First-principles data

r2SCAN+rVV10 predicts that MgCoGa2 (P21/c) has a magnetization M of 0.0 μB per atom.